Computed values

Within r2SCAN, orthorhombic Nb3Rh3Ir2 (space group Pmmm, No. 47) is found to have a CIELAB lightness of 83, a colour parameter a* of 0.00, a b* of -1 and a chroma in the CIE L*a*b* colour space of 1.
Within r2SCAN+U, monoclinic YbFe2O4 (space group C2/m, No. 12) is found to have a first-neighbor distance r(Fe–O) of 1.92 Å and a first-neighbor distance r(Yb–O) of 2.26 Å.
Within r2SCAN + spin-orbit coupling, trigonal NaBaLaCl6 (space group P-31c, No. 163) is found to have a spin splitting of the valence band of 0.00 meV, a VB spin-splitting coefficient α of 0.00 eV Å, a conduction-band spin splitting of 0.00 meV and a SOC-induced spin-splitting parameter α (conduction band) of 0.00 eV Å.
K2UPuS6 (space group P21/c) was studied in r2SCAN+rVV10, where its ΔHf equals -1.54 eV/atom.
orthorhombic Na2MnTe2 (space group Ibam, No. 72) was studied in r2SCAN+rVV10, where its size of the spin moment per manganese atom with spin-orbit interaction included equals 4.19 Bohr magnetons.
Within r2SCAN, cubic Ni3CoS4 (space group P-43m, No. 215) is found to have a Co magnetic moment of 1.47 Bohr magnetons.
Mg5ZrIr6 (space group Cmmm) was studied in r2SCAN, where its density of states at the Fermi energy equals 0.37 per eV per atom.
tetragonal HfCuGeAs (space group P4/nmm, No. 129) was studied in r2SCAN, where its ΔHf equals -0.56 eV/atom.
Within r2SCAN, Sr2AgZn4Ga3 (space group P-4m2) is found to have a wavelength of the reflectance dip of 660 nm and a reflectance R(λ_dip) of 60 %.
cubic K2PmPuO6 (space group Fm-3m, No. 225) was studied in r2SCAN, where its first-neighbor distance r(Pu–O) equals 2.00 Å, its first-neighbor distance r(Pm–O) equals 2.32 Å and its first-neighbor distance r(K–O) equals 3.06 Å.
Within r2SCAN, orthorhombic Mn3Ta2S8 (space group Pbam, No. 55) is found to have a ⟨V_Bader⟩(Mn) of 11.2 Å^3, a ⟨V_Bader⟩(Ta) of 12.4 Å^3 and a ⟨V_Bader⟩(S) of 25.4 Å^3.
triclinic AgH2As3O9 (space group P-1, No. 2) was studied in r2SCAN, where its E_hull equals 0.0 meV/atom, its E_coh equals 3.90 eV/atom and its density equals 4.46 g/cm^3.
Within r2SCAN, orthorhombic LaHfCu10 (space group Pmmm, No. 47) is found to have a La 5d partial density of states at the Fermi level per eV per La atom of 1.21, a La 4f partial density of states at the Fermi level per eV per La atom of 0.11, a Hf 5d partial density of states at the Fermi level per eV per Hf atom of 1.77 and a Cu 3d partial density of states at the Fermi level per eV per Cu atom of 0.16.
Within r2SCAN, rhombohedral Nb2Fe3Co (space group R-3m, No. 166) is found to have a Nb magnetic moment of 0.10 Bohr magnetons, a Fe magnetic moment of 2.63 Bohr magnetons and a Co magnetic moment of 1.80 Bohr magnetons.
Within r2SCAN+U, monoclinic Ti3NbO8 (space group C2/m, No. 12) is found to have a density of states effective mass for electrons of 2.3 mₑ, a conduction-band effective DOS at room temperature of 8.6e+19 cm⁻³, a separation between the lowest conduction band and the next one of the same spin of 0.00 eV, a valence-band hole effective mass of 10 mₑ, a hole DOS mass mdh of 12 mₑ and an effective density of states in the valence band at room temperature of 1e+21 cm⁻³.
Sr4GeSi3 (space group Pmm2) was studied in r2SCAN, where its ΔHf equals -0.59 eV/atom.